{"formula": "tetragonal BaCd3Ga", "sg": "I4mm, #107", "xc": "r2SCAN+rVV10", "elongation of the Wulff shape": 1, "flatness of the Wulff polyhedron": 1.03, "fraction of the Wulff shape covered by the predominant {hkl} family [%]": 37, "area-averaged γ of the equilibrium crystal shape (ECS) [J/m^2]": 0.84, "energy of formation for a particle 5 nanometres in size [eV/atom]": -0.187, "Wulff shape sphericity Ψ": 0.96}
{"formula": "hexagonal Er3GaNiS7", "sg": "P63, #173", "xc": "r2SCAN+rVV10", "bulk modulus K [GPa]": 74}
{"formula": "monoclinic Ge3U", "sg": "C2/m, #12", "xc": "r2SCAN", "largest atom-resolved magnetic moment [μB]": 2.14, "saturation magnetisation μ_0M_s [T]": 0.00, "spin polarization ratio at the Fermi energy (absolute value) [%]": 0.00, "E(lowest non-FM order) − E(FM) [meV per magnetic atom]": -17.9}
{"formula": "Cu16Cd7CoSn8Te16S16", "sg": "Fmm2", "case": "(113) surface", "xc": "r2SCAN+rVV10", "remark": "may be polar", "γ_surf [J/m^2]": 0.51}
{"formula": "orthorhombic AgMgO4V", "sg": "Pnma, #62", "xc": "r2SCAN", "ΔHf [eV/atom]": -2.23}
{"formula": "trigonal B2C8N8Zn", "sg": "P-3m1, #164", "xc": "HSE06", "calculated minimum direct band gap [eV]": 7.50}
{"formula": "tetragonal BeO2Zn", "sg": "I-42d, #122", "case": "neutral Zn monovacancy (V_{Zn})", "xc": "r2SCAN", "change in total supercell magnetisation on introducing a vacancy [μB]": 2}
{"formula": "orthorhombic Al9Co4Zr11", "sg": "Cmmm, #65", "xc": "r2SCAN", "mass density [g/cm3]": 5.69, "energy relative to the most stable decomposition products [meV/atom]": 30, "cohesive energy per atom [eV/atom]": 5.23, "DOS(EF) [per eV per atom]": 0.47}